orthorhombic ZrTaAu<sub>8</sub> (Cmmm, orthorhombic)
functional: HSEsol
remark: doubtful: the cell and its end members may not have kept one structure
ΔE<sub>mix</sub> vs. I4/mmm TaAu<sub>4</sub> and I4/mmm ZrAu<sub>4</sub>: 71.89 meV per atom